Calculated properties

According to RPBE, Ru diffusion in the fcc Cu matrix, away from grain boundaries (remark: the same calculation in r2SCAN missed its lab check) has an energy difference between substitutional Ru and the most stable state of Ru there of 0.00 eV and an energy difference between the substitutional Ru–vacancy pair on Cu sites and the most stable state of Ru there of 0.98 eV. At the r2SCAN+rVV10 level, the reaction O-WF5* + glycol → O-WF4(OCH2CH2OH)* + HF (co-reactant's ligand exchange; following O-H* + WF6 → O-WF5* + HF; the grafted W is bonded to one O of the surface) on (101) surface of α-cristobalite SiO2 with 4.9 Q³ silanols per nm² (in-plane supercell area of 1.63 nm²) (remark: charges from the smooth valence density) shows a Bader atomic charge on the reacting W centre at the saddle point of 3.34 e and a Bader atomic charge on the reacting F centre at the saddle point of -0.71 e. According to DD-PBE0 on HSE06 geometries, silicon incorporated on the arsenic sublattice next to an arsenic monovacancy in zinc-blende GaAs (space group #216) (charge -1, spin 1/2, about C1 symmetry, nucleus: Si with 4 Ga at 2.35 to 2.41 Å, part of the defect, 4.6 Å from the atom with the most spin) (remark: this charge is never the stable one; the isotropic part lacks core polarization) has a ²⁹Si isotropic hyperfine coupling constant of 0.17 MHz and an anisotropic HF interaction constant b for ²⁹Si (defined by A∥ = a + 2b) of -0.39 MHz. At the r2SCAN+rVV10 level, the Re cluster of 4 atoms on the hydroxylated α-Al2O3(0001) surface, with 15.3 bridging OH per nm² (adsorbed without reacting with the surface) (remark: this method missed its lab check; the flat form isn't level) shows a heaped or upright minus flat-lying energy difference of -0.08 eV. At the r2SCAN ΔSCF on r2SCAN+rVV10 geometries level, an N atom (in C7H11NTi; bonded to 2 C and Ti) of the adsorbed product of the step O-H* + O-Ti(C5H5)(NMe2)2* → (O)2Ti(C5H5)(NMe2)* + HNMe2 (earlier: TiCp(NMe2)3 binds at O-H and loses NMe2 as HNMe2) on anatase TiO2(001) hydroxylated to 4.7 terminal OH groups/nm² (at a coverage of 0.78/nm²) (remark: its lab check passed, but had no case like this; the real surface's full reconstruction is left out; the product may have lower forms) shows a N 1s BE (vs. E_vac of the adsorbate-free surface, one-point calibration to experiment) of 402.91 eV. At the DFT-r2SCAN level, Si3Ge (P-4m2) with Tl on 2.08% of the Si sites (7.5×10²⁰ cm⁻³) (ordered alloy, periodic array of neutral dopants, site beside 2 Si and 2 Ge, at the undoped r2SCAN lattice, site symmetry mm2) (remark: not checked against measurements; another form is close in energy, and other methods may prefer it) shows an average bond length around Tl of 2.565 angstrom, a smallest first-neighbour distance around thallium of 2.531 angstrom, a maximum nearest-neighbour distance of Tl of 2.599 angstrom, an off-site displacement of the thallium atom of 0.05 angstrom, an average nearest-neighbor distance of the replaced atom in the undoped crystal of 2.379 angstrom and an average relative lattice constant change expected on relaxing the supercell of 0.322 %. According to ωB97X-V, the gas-phase protonolysis TS for WCl6 + H2O2 → W(OOH)Cl5 + HCl (singlet reaction channel) has an interatomic distance R(H-Cl) of the incipient bond of 1.46 angstrom and a Mayer bond order of the developing hydrogen–chlorine bond of 0.62. According to rev-vdW-DF2, Zr(C2H5)F3* → ZrF3* + C2H5* on aluminum-terminated D0₂₃-phase ZrAl3(110) (remark: this method missed its lab check) has an ETS − EIS, with the adsorbed reactant as initial state of 0.92 eV. According to r2SCAN+rVV10, a surface O atom (bonded to 3 Hf, and to Ti of the adsorbate; 1.2 Å below the adsorbate-free surface's top heavy atom) beside intact adsorbed Ti(OiPr)4 on surface-hydroxylated m-HfO2(-111) (2.3 OH_t and 2.3 OH_br per nm²) (at a coverage of 0.57/nm²) has a smallest bond length d(O–Hf) of 2.19 angstrom, a longest O-Hf bond distance of 2.27 angstrom and a distance from surface O to the bonded Ti atom of the adsorbate of 2.13 angstrom. According to rev-vdW-DF2, the reaction Ni(PF3)4* → Ni(PF3)3* + PF3* on the Al/Ni termination of NiAl(110) precovered by PF3 at 1.8 per nm² (in-plane cell area 1.64 nm²) (remark: this method missed its lab check on clean surfaces' barriers) has an ETS − EIS, with the adsorbed reactant as initial state of 1.27 eV, a transition-state level on the energy profile, with the gas-phase reactant as zero of 0.70 eV and a transition-state energy relative to that on the clean surface, both referenced to the gas phase of -0.15 eV. According to r2SCAN+rVV10, the band of the symmetric Si-C stretch of CH3 bonded to Si and W (one mode per cell) at the reacting site after the step SiMe3(NMe2) → SiMe3* + NMe2* on clean W(110) (in-plane cell area of 1.1 nm²) (remark: not checked against measurements; the product may have lower forms) has an IR intensity per cell with the field normal to the surface of 2.9 km/mol. According to ωB97X-D3(BJ), the gas-phase ligand exchange Cu(P(CH3)3)Cp + AlCl3 → Cu(P(CH3)3)Cl + AlCpCl2 has a reaction entropy ΔSr (298 K, 1 bar) of 7.3 J/(mol K) and a ΔZPE of reaction of 3.7 kJ mol⁻¹. According to r2SCAN+rVV10 on rescaled r2SCAN geometries, interstitial B in Ti2N (space group P42/mnm) (another low site, B takes a site of N and pushes that atom out, B next to 6 Ti, host N displaced off the lattice sites, 0.04 Å from the nearest ideal N site) (remark: not checked against measurements) has an energy relative to the most stable r2SCAN site (B with 6 Ti and 2 N neighbors) excluding zero-point energy of 0.07 eV. At the r2SCAN with semicore states level, a Zn atom (bonded to 4 O at 1.93 to 2.09 Å) (the higher in coupling of 2 such) in amorphous oxide of Ga and Zn in the atomic ratio 1:2 (defect-free quenched configuration #7) (remark: such values missed their lab check; a learned potential made the glass) shows a C_Q (e²qQ/h) of ⁶⁷Zn of 17.0 MHz. At the HISS level, magnesium at a substitutional site in C (space group #227) (spin magnetic moments of 1 and 0 μB in charge states -1 and -2, respectively) (remark: this method missed its lab check) shows a transition level ε(−/2−) measured from the VBM of 3.26 eV and a transition level ε(−/2−) measured down from the CBM of 2.76 eV. At the DD-r2SCAN level, titanium incorporated on the magnesium sublattice next to an oxygen monovacancy in MgO (space group #225) (energetically preferred configuration in each charge state) (remark: the supercell may bias an open shell's anisotropy; not checked against measurements) shows a lowest principal elastic dipole moment at charge 0 (positive sign: defect expands the lattice) of 4.1 eV, an intermediate eigenvalue of the elastic dipole tensor in charge state 0 (positive for lattice expansion) of 5.9 eV and a maximum eigenvalue of the elastic dipole tensor Pij for q = 0 (positive = expansive) of 5.9 eV. At the r2SCAN on HSE06 geometries level, boron incorporated on the silicon sublattice next to gallium incorporated on the silicon sublattice in 4H-SiC (4H polytype, charge -1, spin 1/2, on the hexagonal site of Si and the hexagonal site of Si, about C1 symmetry, nucleus: B with 4 C at 1.67 to 1.82 Å, part of the defect, 1.67 Å from the atom with the most spin) (remark: in a test radical the isotropic part was over 25% off the all-electron value) shows an isotropic component of the boron-11 hyperfine interaction of -19.9 MHz and an A_dip(¹¹B) (A∥ = A_iso + 2A_dip) of 1.56 MHz. At the B3LYP-D4/C-PCM level, the second intermediate in the aqueous cleavage of the Si-N bond of SiF3-NHSiH3 (a cluster model of silicon nitride) by acid hydrolysis with H3O⁺ (4 further explicit waters, etchant at 1 mol/L, associative path; at this point: adduct) shows a d(Si–N) for the bond to the leaving group of 1.958 angstrom, a length of the new Si-O bond of 1.650 angstrom and an entering group–reaction centre–leaving group bond angle of 89 degrees. According to HSE06 on r2SCAN+rVV10 geometries, wurtzite-type Al0.67Sc0.33N with yttrium substituted on 16.7% of the cation sites (+2% biaxially strained (0001) film, disorder represented by a single Al24Sc16Y8N48 SQS, concerted polarization flip through the flat-layered hexagonal structure) (remark: not checked against measurements) has a ferroelectric switching energy barrier of 93.0 meV per formula unit. According to DD-RSH-CAM, calcium incorporated on the scandium sublattice in ordered Sc0.125Al0.875N (space group #8) (atomically ordered alloy) (remark: a lower state may be missing; this method missed its lab check) has a transition level ε(2+/+) measured from the VBM of 0.80 eV, a transition level ε(2+/+) measured down from the CBM of 5.21 eV, a transition level ε(+/0) measured from the VBM of 1.34 eV, a donor ionization energy (+/0) of 4.67 eV, an acceptor ionization energy (0/−) of 1.94 eV and a transition level ε(0/−) measured down from the CBM of 4.07 eV. According to HISS, a three-N-backbonded Ga dangling bond plus CH3 near the interface between Si3N4 and the polar faces of GaN (0.6 Å from the Si3N4/Ga-face GaN(0001) interface (interface 1), on the GaN side) (remark: one site in one model; shallow levels aren't counted; a lower structure may be missing; the carrier is trapped on other atoms nearby; its depth differs with its charge) has a stable charge state at the VBM of GaN of 1 e and a q (EF at GaN CBM) of 0.00 e. At the CCSD(T)//ωB97X-D3(BJ) level, the gas-phase dissociative electron attachment e⁻ + InCpMe2 → InCpMe + CH3⁻ (remark: not checked against measurements) shows a thermodynamic threshold (T = 0 K) of 2.45 eV. According to PBE0-D3(BJ)/SMD//B3LYP-D4, the OH⁻-mediated scission of the Si-O bond in Si(OH)3-OH, in water (associative pathway, 6 additional explicit waters, etchant concentration 1 mol/L) (remark: this method missed its lab check) has a ΔGRC relative to isolated reactants (T = 25 °C) of -21.2 kJ mol⁻¹, a ΔG‡(TS1) vs. separated reactants (Si–O formation + H transfer, 25 °C) of 36.9 kJ mol⁻¹, a ΔG(separated reactants → intermediate adduct) at 25 °C of 9.1 kJ mol⁻¹, a free-energy change from the separated reactants to the second transition state (Si–O bond scission accompanied by hydrogen transfer) at 25 °C of 41.1 kJ mol⁻¹ and a G_rel of the product complex (25 °C, reference: infinitely separated reactants) of -21.5 kJ mol⁻¹. At the DFT-r2SCAN level, interstitial oxygen in amorphous gallium zinc oxide (Ga:Zn = 2:1) (at a site where it rests at charge 0 as a peroxide ion, with O bonded to Ga at 1.90 Å, and O bonded to Zn at 2.05 Å, Zn at 2.08 Å, Ga at 2.19 Å) (remark: a learned potential made the glass; not checked against measurements, and a related check on crystals missed; a single hole may be bound too weakly; one site in one model; includes a lasting rearrangement of the glass) shows a transition level ε(0/−) measured down from the CBM of 1.01 eV, a transition level ε(−/2−) measured down from the CBM of 1.07 eV, an acceptor ionization energy (0/−) of 0.93 eV and a transition level ε(−/2−) measured from the VBM of 0.86 eV.